r²SCAN run on barium monoferrite (BaFe₂S₄) (space group I4/m) (remark: without LO-TO splitting) finished: highest Γ-point phonon frequency = 400 cm-1